Computed values

Calculations on FeB-type MnB ((001) in-plane biaxial strain of +4.5%, no out-of-plane cell relaxation) with DFT-PBEsol yield a net magnetization of 0.96 μB/atom. In experiments on unstrained MnB (Pnma), the saturation moment per atom is 0.96 μB (extrapolated to 0 K).

With DFT-PBEsol, we obtain for Fe₃CoPd₂ in P3m1 (lattice fixed to that of Fe₃CoMn₂) (remark: doubtful) a net magnetization of 0.40 μB/atom.

With DFT-r2SCAN, we obtain for κ-Fe3AlC in Pm-3m a net magnetization of 1.05 μB/atom.

Calculations on Ti2O3 in P-31c with DFT-PBE yield a net magnetization of 0.06 μB/atom.

Calculations on Co₅Cu in P-62m (+3.6% strain applied along the [1-100] axis) with vdW-DF2 yield a net magnetization of 1.34 μB/atom.

With DFT-PBEsol, we obtain for CrTiCN in Cm ((001) in-plane biaxial strain of +3%, no out-of-plane cell relaxation) a net magnetization of 0.00 μB/atom.

With WC, we obtain for LaTiO₂Te in P4/mmm (remark: doubtful) a net magnetization of 0.00 μB/atom.

With PBE+U, we obtain for NiZnVO4 in Cmcm a net magnetization of 0.00 μB/atom.